* Si, point defect Ni_Si, charge -1, spin 1/2, about Cs symmetry, nucleus: Si with 1 Ni at 2.24 Å and 3 Si at 2.30 to 2.38 Å, 2.24 Å from the atom with the most spin: r2SCAN on HSE06 geometries (remark: not the lowest state that a search found; the ground state is unsure; the isotropic part lacks core polarization) Si-29 contact hyperfine constant 10.8 MHz, axial component b of the ²⁹Si hyperfine tensor (A∥ = a + 2b) 0.85 MHz